{"compound": "magnesium tungsten sulfide (MgWS4)", "space_group": "P2/c", "method": "PET-OMAD-S (machine-learned potential)", "remark": "without LO-TO splitting", "highest-frequency Γ mode without LO–TO splitting [cm^-1]": 440}
{"compound": "Y-Hf-Zn compound YHfZn4", "space_group": "P4/mmm", "method": "r2SCAN meta-GGA", "DOS within ~0.2 eV of EF [states/eV per atom]": 0.535, "Drude plasma energy ħω_p averaged over directions [eV]": 5.136, "free-carrier plasma energy in the ab plane [eV]": 5.399, "ħω_p,c [eV]": 4.566, "orientation-averaged ρλ product [10⁻¹⁶ Ω m²]": 11.31, "ab-plane ρ × λ [10⁻¹⁶ Ω m²]": 10.21}
{"compound": "Sr2Y2AgAuSe6", "space_group": "Amm2", "method": "HISS", "directionally averaged hole effective mass (harmonic mean) [m₀]": 0.460, "enthalpy of mixing ΔH_mix from the Cmcm end members SrYAgSe3 and SrYAuSe3 [meV/atom]": -0.519}
{"compound": "tantalum ruthenium antimonide (TaRuSb)", "space_group": "F-43m", "system": "uniaxially strained by +1.2% along [001]", "method": "TASK", "calculated band-gap energy [eV]": 1.05}
{"compound": "Pt-Sn compound Pt5Sn", "space_group": "P-1", "method": "optB88-vdW", "DOS within ~0.4 eV of EF [states/eV per atom]": 0.857}
{"compound": "tantalum aluminum carbide (Ta2AlC)", "space_group": "R3m", "method": "DFT (PBEsol)", "average volume per atom [A^3/atom]": 14.1}
{"compound": "Zr6AuSn", "space_group": "Pm-3", "method": "DFT (PBEsol)", "DOS within ~0.2 eV of EF [states/eV per atom]": 0.541, "VRH shear modulus G [GPa]": 64.71, "VRH Young's modulus [GPa]": 164.7, "C11 [GPa]": 235.9, "C12 [GPa]": 62.95, "C44 [GPa]": 53.21}
{"compound": "Hf-Mo-In compound Hf2MoIn", "space_group": "P4/mmm", "system": "at 4 gigapascals", "method": "DFT (PBEsol)", "remark": "without LO-TO splitting", "highest-frequency Γ mode without LO–TO splitting [cm^-1]": 203}
{"compound": "AuSiAs", "space_group": "R3m", "system": "uniaxially strained by +3% along [11-20]", "method": "HSE06 hybrid DFT", "calculated band-gap energy [eV]": 1.24}
{"compound": "Rb6OPo2", "space_group": "P-3m1", "method": "DFT (PBEsol)", "remark": "without LO-TO splitting", "highest-frequency Γ mode without LO–TO splitting [cm^-1]": 251}
{"compound": "Li2SiSe3", "space_group": "Imm2", "method": "HSE06 hybrid DFT", "density [g cm⁻³]": 3.403, "mean nearest-neighbour (NN) spacing [Å]": 2.336, "a-axis length [Å]": 3.805, "lattice parameter b [Å]": 11.97, "lattice parameter c [Å]": 5.973, "⟨d⟩ from the Si site to its 4 NNs [Å]": 2.309}
{"compound": "PdCoIn2", "space_group": "Fm-3m", "method": "r2SCAN meta-GGA", "net spin moment [Bohr magnetons per atom]": 0.40}